Simulation summary

Compound, Space group, System, Method, Remark, Result
4H-SiC, -, "C_Si-Vac_Si, both defect sites at hexagonal (h) Si positions, net magnetization 1 μB in charge state +1 and 0 μB in charge state 0", DD-r2SCAN, the same atoms are lower as another defect; may be a broken-symmetry spin state; the spin is unsure, mass-weighted atomic displacement between the relaxed +1 and 0 charge states 1.54 amu^½ Å; largest atomic displacement between the +1 and 0 charge states 0.25 angstrom
gaseous InCl2Br, -, name: bromodichloroindium, binary-encounter-Bethe (BEB) theory on Hartree-Fock orbitals with an ωB97M-V threshold, this method missed its lab check, peak electron-impact TICS 13.1 Å²
amorphous InGaZnO4 with 6.9 OH per nm², -, "band of the rock of CH3 bonded to C (mixed with the twist of CH2 bonded to C and Zn; the higher in wavenumber of 2 such; one mode per cell) at the reacting site before the step O-H* + O-ZnEt* → (O)2Zn* + C2H6 (earlier: ZnEt2 binds at O-H and loses Et as C2H6), 1.2 nm² cell", r2SCAN+rVV10, "not checked against measurements; one small patch, and a learned potential made the glass", IR intensity per cell from the dynamic dipole normal to the surface 0.0 km/mol
Si0.5Ge0.5(100) p(2×2) buckled-dimer surface with 13.1 H atoms nm⁻² adsorbed on the initially clean surface, -, "removal of one surface atom as SiH4(g), in-plane supercell area: 1.23 nm2", HSE06//r2SCAN+rVV10, "not checked against measurements; a rebuilt layer, which a real surface needn't reach; an upper bound; one random arrangement of the alloy", "ΔE_removal at the most favorable site found, with any ligands drawn from the surface 0.05 eV"
the reaction SiH3CH3* → SiH2CH3* + H* on Si-terminated CoSi2(111) precovered with 5.4 Co per nm², -, 1.12 nm² cell, harmonic transition-state theory on optB88-vdW//rev-vdW-DF2, the same calculation in rev-vdW-DF2 missed its lab check on clean surfaces' barriers; an adsorbed state may be short-lived; it may split as it lands; the saddle has no imaginary mode on a rigid slab, log10 of the forward rate constant in s⁻¹ at 200 °C 12.5; log10 of the forward rate constant in s⁻¹ at 300 °C 12.5; log10 of the forward rate constant in s⁻¹ at 400 °C 12.6
monoclinic HfO2, P21/c, "C on O's site next to Nb on Hf's site, in its lowest form at each charge", DFT (r2SCAN), the supercell may bias an open shell's anisotropy; not checked against measurements, "minimum principal component of the elastic dipole tensor, charge state -2, Fermi level at the valence band maximum (positive for expansion) 3.1 eV; elastic dipole P_mid (intermediate eigenvalue, positive for outward expansion of the crystal), charge -2, EF = VBM 5.9 eV; elastic dipole tensor, max. principal value (q = -2, EF at VBM, > 0 for expansion) 13.8 eV"
"Si-Br acid hydrolysis of Si(SiH3)3-Br with H3O⁺ (halogen-etched Si cluster model, aqueous)", -, "+1 explicit H2O, [etchant] = 1 M, associative route", LC-ωPBE-D3(BJ)/SMD//B3LYP-D4, "this method missed its lab check; rough, as its top isn't a saddle; with so few waters the barrier may be far off", maximum Gibbs energy rise from the reactants or any minimum to a later transition state at 25 °C 122.0 kJ/mol; lg(k/s⁻¹) per bond from Eyring theory at 25 °C and c(etchant) = 1 mol/L -8.6
"Pd(111) slab, initially bare, with Cl surface coverage of 3.8 atoms per square nanometre", -, "removal of one surface atom as Pd(g), in-plane supercell area: 0.79 nm2", rev-vdW-DF2//r2SCAN+rVV10, not checked against measurements; an upper bound; its electronic state is in doubt; r2SCAN+rVV10's magnetism here may be an artefact, "ΔE_removal at the most favorable site found, with any ligands drawn from the surface 4.70 eV"
clean m-ZrO2(-111), -, "surface Zr atom (bonded to 6 O, and to Cl of the adsorbate; 1.3 Å below the adsorbate-free surface's top heavy atom; one of 3 alike) beside intact adsorbed TiCl4, surface concentration Γ = 0.75 nm⁻²", PBEsol ΔSCF on r2SCAN+rVV10 geometries, "its lab check passed, but had no case like this; its calibration, in a metal, may not carry over; less sure for a transition metal in a compound", "Zr 3d5/2 BE (vs. E_vac of the adsorbate-free surface, one-point calibration to experiment) 186.48 eV"
a-InGaZnO (In:Ga:Zn = 10:1:1), -, "O atom (bonded to 3 In and 1 Ga; 3.05 Å from the defect) at an O vacancy holding one H (charge +1; as H on metal; the missing O was bonded to 2 Ga and 1 Zn; nearest metals Ga at 1.8 Å, Zn at 1.9 Å, Ga at 2.8 Å, Ga at 3.2 Å and In at 3.5 Å)", HSE06 on r2SCAN geometries, such values missed their lab check; a learned potential made the glass, ¹⁷O C_Q 3.68 MHz
TiN(001)–amorphous Ta2O5–TiN(001) junction with O added at an areal density of 5.2 nm⁻², -, O atom (bonded to 2 Ta at 1.88 to 1.97 Å with an angle of 138°; 2.5 Å from the defect's centre; 4.1 Å into the amorphous Ta2O5 from the electrode's outer plane) at interstitial O (1.8 Å into the amorphous Ta2O5 from the electrode's outer plane) in a stack, LAK ΔSCF on r2SCAN geometries, atoms' shifts narrowly missed their lab check; one small model of the interface; includes a wider rearrangement of the stack, O 1s core-level shift relative to the same atom in the defect-free structure -0.57 eV
SiGe (space group F-43m) doped with S to 1.5×10²¹ cm⁻³ (6.25% substitution of Si), -, "neutral dopants periodically arranged in the ordered alloy, cell fixed to the undoped r2SCAN one, site point group -43m, spin-orbit interaction omitted", HSE06 on r2SCAN geometries, "not checked against measurements; another form is close in energy, and other methods may prefer it; its carriers are neither clearly free nor bound", calculated occupied–unoccupied gap of the doped cell on the sampled k-grid 0.078 eV